1. UWB4 in Cmmm, +3% (001) biaxial strain: PET-OMat-S (machine-learned potential) energy difference ΔE with respect to the unstrained lattice 22.01 meV/atom, direction-averaged in-plane stress σ_ip (positive for tension) 9.761 GPa